Simulation summary

- NbV2 [Fd-3m]: r2SCAN+rVV10 spin polarization P of the electric current (P < 0 for minority spin) 0.00 %, rms electron velocity at the Fermi level 1.72 10⁵ m/s, lowest plasma frequency ωp along any direction 3.27 eV, electron mean free path–resistivity product λρ_0 9.5 10⁻¹⁶ Ω m², ρ0λ along the optimal transport axis 9.5 10⁻¹⁶ Ω m², ρλ figure of merit along the least favorable axis 9.5 10⁻¹⁶ Ω m²
- KSrHfWO6 [F-43m]: r2SCAN+rVV10 spin polarization P of the electric current (P < 0 for minority spin) 0.00 %, rms electron velocity at the Fermi level 5.43 10⁵ m/s, lowest plasma frequency ωp along any direction 3.57 eV, electron mean free path–resistivity product λρ_0 20.9 10⁻¹⁶ Ω m², ρ0λ along the optimal transport axis 20.9 10⁻¹⁶ Ω m², ρλ figure of merit along the least favorable axis 20.9 10⁻¹⁶ Ω m²
- HgSbTeO6 [P312]: r2SCAN+rVV10 spin polarization P of the electric current (P < 0 for minority spin) 0.00 %, rms electron velocity at the Fermi level 4.52 10⁵ m/s, lowest plasma frequency ωp along any direction 1.64 eV, electron mean free path–resistivity product λρ_0 35.4 10⁻¹⁶ Ω m², ρ0λ along the optimal transport axis 28.1 10⁻¹⁶ Ω m², ρλ figure of merit along the least favorable axis 74.2 10⁻¹⁶ Ω m²
- TiNiPt2 [P4/mmm]: r2SCAN meta-GGA spin polarization P of the electric current (P < 0 for minority spin) 0.00 %, lowest plasma frequency ωp along any direction 2.35 eV, ωp (maximum over directions) 2.67 eV, electron mean free path–resistivity product λρ_0 43.9 10⁻¹⁶ Ω m², ρ0λ along the optimal transport axis 41.4 10⁻¹⁶ Ω m², ρλ figure of merit along the least favorable axis 50.1 10⁻¹⁶ Ω m²
- IrGe2 [Cmce]: r2SCAN+rVV10 spin polarization P of the electric current (P < 0 for minority spin) 0.00 %, rms electron velocity at the Fermi level 7.06 10⁵ m/s, lowest plasma frequency ωp along any direction 3.18 eV, electron mean free path–resistivity product λρ_0 14.7 10⁻¹⁶ Ω m², ρ0λ along the optimal transport axis 11.7 10⁻¹⁶ Ω m², ρλ figure of merit along the least favorable axis 30.5 10⁻¹⁶ Ω m²
- CuTa4Te4 [Pbam]: r2SCAN meta-GGA spin polarization P of the electric current (P < 0 for minority spin) 0.00 %, lowest plasma frequency ωp along any direction 0.89 eV, maximum ωp along any direction with the r2SCAN meta-GGA 3.23 eV, electron mean free path–resistivity product λρ_0 26.9 10⁻¹⁶ Ω m², ρ0λ along the optimal transport axis 11.1 10⁻¹⁶ Ω m², ρλ figure of merit along the least favorable axis 111.1 10⁻¹⁶ Ω m²
- ordered Mg0.125Hg0.5Cd0.375 [I4/mmm]: r2SCAN meta-GGA spin polarization P of the electric current (P < 0 for minority spin) 0.00 %, lowest plasma frequency ωp along any direction 7.79 eV, ωp (maximum over directions) 8.56 eV, electron mean free path–resistivity product λρ_0 10.4 10⁻¹⁶ Ω m², ρ0λ along the optimal transport axis 9.2 10⁻¹⁶ Ω m², ρλ figure of merit along the least favorable axis 11.2 10⁻¹⁶ Ω m²
- SnSb4As3 [R3m]: r2SCAN meta-GGA spin polarization P of the electric current (P < 0 for minority spin) 0.00 %, lowest plasma frequency ωp along any direction 2.92 eV, ωp (maximum over directions) 3.13 eV, electron mean free path–resistivity product λρ_0 37.7 10⁻¹⁶ Ω m², ρ0λ along the optimal transport axis 34.7 10⁻¹⁶ Ω m², ρλ figure of merit along the least favorable axis 39.4 10⁻¹⁶ Ω m²
- Sn4Bi [R-3m]: r2SCAN meta-GGA spin polarization P of the electric current (P < 0 for minority spin) 0.00 %, lowest plasma frequency ωp along any direction 7.80 eV, ωp (maximum over directions) 8.12 eV, electron mean free path–resistivity product λρ_0 9.7 10⁻¹⁶ Ω m², ρ0λ along the optimal transport axis 9.5 10⁻¹⁶ Ω m², ρλ figure of merit along the least favorable axis 10.2 10⁻¹⁶ Ω m²
- Ta2CN [P4/mmm]: r2SCAN meta-GGA spin polarization P of the electric current (P < 0 for minority spin) 0.00 %, lowest plasma frequency ωp along any direction 9.22 eV, ωp (maximum over directions) 9.47 eV, electron mean free path–resistivity product λρ_0 5.7 10⁻¹⁶ Ω m², ρ0λ along the optimal transport axis 5.7 10⁻¹⁶ Ω m², ρλ figure of merit along the least favorable axis 5.7 10⁻¹⁶ Ω m²
- CaNb4O8 [Cm]: r2SCAN meta-GGA spin polarization P of the electric current (P < 0 for minority spin) 0.00 %, lowest plasma frequency ωp along any direction 1.13 eV, ωp (maximum over directions) 1.91 eV, electron mean free path–resistivity product λρ_0 47.9 10⁻¹⁶ Ω m², ρ0λ along the optimal transport axis 36.8 10⁻¹⁶ Ω m², ρλ figure of merit along the least favorable axis 85.4 10⁻¹⁶ Ω m²
- VW3 [Fm-3m]: r2SCAN meta-GGA spin polarization P of the electric current (P < 0 for minority spin) 0.00 %, lowest plasma frequency ωp along any direction 6.88 eV, ωp (maximum over directions) 6.88 eV, electron mean free path–resistivity product λρ_0 9.3 10⁻¹⁶ Ω m², ρ0λ along the optimal transport axis 9.3 10⁻¹⁶ Ω m², ρλ figure of merit along the least favorable axis 9.3 10⁻¹⁶ Ω m²